bare Cu2O(111), ordered monolayer of the phosphonic acid C7H9O3P (R-PO(OH)2 → RPO3H* + H*, R = benzyl, H* on a surface anion), 4.84 molecules per nm², 3 per cell by BEEF-vdW on rev-vdW-DF2 geometries (remark: this kind of calculation missed its lab check; such changes were mostly too negative; a non-stoichiometric surface may be more stable; not every molecule is bonded to the surface; protons moved, so the layer isn't quite the equation's product; includes a rearrangement of the surface) → work function shift relative to the uncoated surface, from the vacuum potential step in the absence of band bending -0.83 eV
reaction chain-C6* → CCCC* + C2* on Si-terminated tetragonal MoSi2(112), chain-C6: a chain of bare carbon atoms by harmonic transition-state theory on r2SCAN+rVV10//rev-vdW-DF2 (remark: the same calculation in rev-vdW-DF2 missed its lab check on barriers) → log₁₀ of the forward rate constant kf (s⁻¹) at 200 °C -11.8, log₁₀ of the forward rate constant kf (s⁻¹) at 300 °C -7.2, log₁₀ of the forward rate constant kf (s⁻¹) at 400 °C -4.0, log10 kb (s⁻¹ per site, unit coverages) at 300 °C 3.3
InGaZnO4 (P2/m), Mg on Zn's site next to Zn on Ga's site, Ga and Zn ordered in rows, charge 0, spin 1/2, about C1 symmetry, nucleus: In with 6 O at 2.16 to 2.21 Å, 4.61 Å from the atom with the most spin by DD-PBE0 on HSE06 geometries → CQ(¹¹⁵In) 144 MHz, Voronoi spin population of the atom 0.000 electrons
AlN(10-10), with one NH2 on each top Al and one H on each top N, reaction N-H* + WF6 → N-WF5* + HF (first ligand exchange), 0.93 nm² cell by r2SCAN+rVV10 (remark: other bonds change too) → zero-point energy correction to the activation energy from the adsorbed state -0.14 eV, ZPE correction to the transition state energy, referenced to the separated reactants -0.07 eV, zero-point correction to E_ads before reaction 0.08 eV, zero-point vibrational contribution to the energy of reaction, from isolated reactants to isolated products -0.06 eV
Ru (ruthenium metal) (P6_3/mmc), substitutional Ga on the Ru site at the maximum of the generalized stacking fault energy (GSFE) curve for 1/3[-12-10] slip on the (10-10) plane by RPBE on r2SCAN geometries (remark: not checked against measurements) → ΔE_seg (site adjacent to the fault plane, nearest position, negative = segregation favored) -0.377 eV, minimum segregation energy among sites near the fault, negative if attractive -0.582 eV
the gas-phase ion-pair formation e⁻ + V(NMe2) → V⁺ + NMe2⁻ + e⁻ by PBE0-D3(BJ)//ωB97X-D3(BJ) (remark: not checked against measurements) → thermodynamic threshold (T = 0 K) 9.27 eV
amorphous oxide with a metal composition of In:Ga:Zn = 1:3:2, Ga atom (bonded to 4 O at 1.85 to 2.00 Å), defect-free, quenched sample 2 by r2SCAN with semicore states (remark: such values missed their lab check; a learned potential made the glass) → ⁷¹Ga quadrupole coupling C_Q (eQV_zz/h) 25.3 MHz
gaseous Co(SiH3)(CO)4⁺, doublet, cation of: tetracarbonyl(silyl)cobalt by ωB97X-D3(BJ) → min. Hirshfeld spin pop., single carbonyl ligand 0.01, max. Hirshfeld spin population per carbonyl ligand 0.02
CH2C(O)O_ads on rhodium (211) by rev-vdW-DF2 → d_min(C–Rh), adsorbate C to surface Rh 2.16 angstrom, d_min(O–Rh), adsorbate O to surface Rh 2.06 angstrom, intra-adsorbate C–H bond length 1.10 angstrom, length of the C–C bond in the adsorbed state 1.47 angstrom, intra-adsorbate C–O bond length 1.29 angstrom
the gas-phase reaction SbH2(NiPr2) → SbH3 + iPrN=CMe2 by transition-state theory on ωB97M(2)//PBE0-D3(BJ) (remark: not checked against measurements) → log10 of the high-pressure-limit unimolecular rate constant k∞ in s⁻¹ at 200 °C -16.2, log10 of the high-pressure-limit unimolecular rate constant k∞ in s⁻¹ at 300 °C -11.0, log10 of the high-pressure-limit unimolecular rate constant k∞ in s⁻¹ at 400 °C -7.4
borophosphosilicate glass with three B and two P to 14 Si (modelled as Si28B6P4O75), reaction Si-O + NH3 → Si-NH2 + H-O of one molecule with one Si-O bond, at one 1.61 Å bond picked as typical, with the attacked Si bonded to 4 O, and the leaving O to 2 Si at an angle of 139° to the bond by rev-vdW-DF2 on r2SCAN+rVV10 geometries (remark: not checked against measurements; the glass is a bond-switching model) → initial-state energy (molecule next to the bond) referenced to the free gas and the bare glass -0.47 eV
gas-phase dissociative ionization e⁻ + AlMe(OAc) → AlMe⁺ + OAc + 2 e⁻ by PBE0-D3(BJ)//ωB97X-D3(BJ) (remark: not checked against measurements) → thermodynamic threshold (T = 0 K) 11.79 eV
hydroxylated monoclinic HfO2(-111), with 2.3 terminal OH and 2.3 bridging OH per nm², band of the skeletal bend at C bonded to C and two O (mixed with the skeletal bend at C bonded to C and three F; the lower in wavenumber of 2 such; one mode per cell) at the reacting site after the step OH* + CF3COOH → O2CCF3* + H2O, 1.3 nm² cell by r2SCAN+rVV10 (remark: such values missed their lab check in r2SCAN+rVV10; the product may have lower forms) → harm. freq. 800 cm-1, harmonic wavenumber with deuterium substituted for hydrogen 798 cm-1
electron-impact cracking of TiCl(NH2) gas to Ti(NH2)⁺ + Cl + 2e⁻ by PBE0-D3(BJ)//ωB97X-D3(BJ) (remark: not checked against measurements) → thermodynamic threshold (T = 0 K) 11.29 eV
additional N atom in a-Ru50Ta50, mean over cells by r2SCAN on a learned potential's geometries (remark: a learned potential made the glass) → mean hop length along the easiest endless path 1.5 Å
B2H6 adsorbed on bare bixbyite Y2O3(111), coverage 0.52 per nm², reacted: split into BH4 (on Y) and BH2 (on O), 2 B-H bonds opened by ωB97M-V//r2SCAN+rVV10 (remark: not checked against measurements; other products may be lower) → adsorption energy with surface reaction, referenced to the gas-phase molecule (exothermic negative) -3.03 eV
gas-phase dissociation GeCl2(NMe3) → GeCl2 + NMe3 by r2SCAN-D4//ωB97X-D3(BJ) (remark: not checked against measurements) → bond cleavage energy at 0 K 1.17 eV
amorphous oxide of Ga and Zn in the atomic ratio 1:1, O atom (bonded to 1 Ga and 3 Zn; 2.64 Å from the defect) at an O vacancy holding one H (charge +1; as H on metal; the missing O was bonded to 2 Ga and 2 Zn; nearest metals Ga at 1.8 Å, Zn at 2.0 Å, Ga at 2.5 Å, Zn at 2.7 Å and Zn at 2.9 Å) by DFT-r2SCAN (remark: such values missed their lab check; a learned potential made the glass) → C_Q(¹⁷O) 3.06 MHz, EFG asymmetry parameter η 0.05
gaseous Ge(OH)4, name: tetrahydroxygermane by r2SCAN-D4//ωB97X-D3(BJ) (remark: not checked against measurements) → ionisation energy (vertical) 10.92 eV, IE_ad 10.54 eV, adiabatic electron affinity (AEA) 0.15 eV, anion VDE 2.09 eV
gas-phase reaction BMeCl2 → BCl2 + Me by r2SCAN-D4//PBE0-D3(BJ) (remark: not checked against measurements) → bond dissociation enthalpy (BDE) at 298 K 409.3 kJ/mol
clean Si(111)-2×2 with adatoms, band of the umbrella of CH3 bonded to Si (one mode per cell) at the reacting site after the step SiH3CH3(g) → SiH2CH3* + H* (at an adatom and the nearest rest atom (bare Si and bare Si)), 1.5 nm² cell by DFT-PBEsol (remark: not checked against measurements; the product may have lower forms) → IR intensity per cell with the field normal to the surface 1.3 km/mol
atomistic model 2 of the all-amorphous HfO2-on-SiO2 stack, O atom (bonded to 3 Hf at 2.06 to 2.11 Å; 5.3 Å into the amorphous HfO2 from the interface) in a stack by HSE06 ΔSCF (remark: atoms' shifts narrowly missed their lab check; one small model of the interface) → ΔBE(O 1s) vs. the amorphous HfO2 interior mean 0.02 eV
amorphous oxide with a metal composition of In:Ga:Zn = 10:1:1, O atom (bonded to 2 In and 1 Ga; 3.88 Å from the defect) at an O vacancy holding two H (charge 0; as two H on metals; the missing O was bonded to 3 In; nearest metals In at 1.7 Å, In at 2.3 Å, In at 2.3 Å, In at 3.1 Å and In at 3.6 Å) by LAK on r2SCAN geometries (remark: such values missed their lab check; a learned potential made the glass) → C_Q(¹⁷O) 5.36 MHz
bismuth adatom on free-standing single-layer 1T-PtSe2 by DFT-HSE06 (remark: such sites, shapes and spins missed their lab check) → out-of-plane height of Bi above the monolayer's outer atomic plane in the 0 charge state 1.40 angstrom, net Bader charge of Bi in the 0 charge state 0.68 e, μ_spin, net, at charge -1 0.0 μ_B, distance from Bi to the nearest Se atom, charge state q = -1 2.56 angstrom, net Bader charge of Bi in the -1 charge state 0.80 e
gas-phase reaction In(NCO)3 → In(NCO)2 + NCO by a collision-limit estimate on ωB97M-V//PBE0-D3(BJ) (remark: not checked against measurements) → log10 of the upper limit to the high-pressure-limit rate constant (s⁻¹) at 200 °C -19.4, log10 of the upper limit to the high-pressure-limit rate constant (s⁻¹) at 300 °C -12.7, log10 of the upper limit to the high-pressure-limit rate constant (s⁻¹) at 400 °C -8.0
substitutional F on the O site in amorphous In-Ga-O (In:Ga = 1:5), at an O site originally bonded to Ga at 1.87 Å, Ga at 1.94 Å, In at 2.16 Å by DFT-r2SCAN (remark: a learned potential made the glass; not checked against measurements; one site in one model) → energy of the oxygen vacancy filling reaction with half a molecule of F2 (defect charge 0 unfilled and +1 filled, Fermi level at the conduction band minimum, negative if favoured) -4.42 eV, energy of the oxygen vacancy filling reaction with half a molecule of F2 (defect charge +2 unfilled and +1 filled, Fermi level at the conduction band minimum, negative if favoured) -4.86 eV
slab model of the orthorhombic Pca21 Hf0.5Zr0.5O2 (100) surface (free-standing, 6 cation layers), polar axis c, Hf and Zr in alternate planes, with 1 × (3 O replaced by 2 N) on each face per 26 Å² cell by r2SCAN+rVV10 (remark: the same calculation in HSE06 missed its lab check; the k-mesh can miss a band edge) → IE from the bulk valence band edge (P⁺ face) 7.91 eV, ionisation energy I from bulk Ev at the surface with negative bound charge 8.17 eV
amorphous oxide with a metal composition of In:Ga:Zn = 2:1:3, O atom (bonded to 2 In and 2 Zn; 2.66 Å from the defect) at an O vacancy (charge +2; the missing O was bonded to 1 In, 1 Ga and 2 Zn; nearest metals Zn at 2.1 Å, Zn at 2.2 Å, In at 2.4 Å, Ga at 2.5 Å and In at 3.0 Å) by LAK on r2SCAN geometries (remark: such values missed their lab check; a learned potential made the glass) → C_Q(¹⁷O) -2.47 MHz
interstitial oxygen in amorphous indium gallium zinc oxide (In:Ga:Zn = 1:3:6), mean over sites by HISS (remark: a learned potential made the glass; not checked against measurements, and a related check on crystals missed) → (0/-2) defect level below the bottom of the conduction band 1.57 eV, (0/-2) defect level above the top of the valence band 1.95 eV
silanol-terminated SiO2 (α-cristobalite, (101) face) with 4.9 single ≡Si–OH sites per nm², O atom (in H3O3Si; bonded to O and Si) of the adsorbed product of the step O-SiH3* + O3 → O-SiH2(OOOH)* (earlier: SiH3(NiPr2) binds at O-H and loses NiPr2 as HNiPr2), coverage 0.61 per nm² by r2SCAN+rVV10 (remark: the product may have lower forms) → length of the O–O bond 1.47 angstrom, O-Si bond distance 1.67 angstrom, z coordinate relative to the highest non-hydrogen atom of the slab without adsorbate 2.0 angstrom
gas-phase ion-pair formation e⁻ + AsH(NMe2) → As(NMe2)⁺ + H⁻ + e⁻ by PBE0-D3(BJ)//ωB97X-D3(BJ) (remark: not checked against measurements) → thermodynamic threshold (T = 0 K) 9.16 eV
ZnO (zinc(II) oxide), defect pair of substitutional nitrogen on the oxygen site and the zinc self-interstitial, charge +1, atom: N with 5 Zn at 1.94 to 2.03 Å, part of the defect by DFT-r2SCAN → net Bader charge on N in the ground state -1.50 e